Simulation summary

Formula & Symmetry & Functional & Result \\
\hline
Si: the Si(001) surface with 1 Ge, 4 O and 1 H added, and 1 Si removed, structure 237750 & - & PBEsol & energy from the start -5.25 eV \\
Th2Sb2N & P-3m1 & r²SCAN & magnetic moment 0.00 μB/atom \\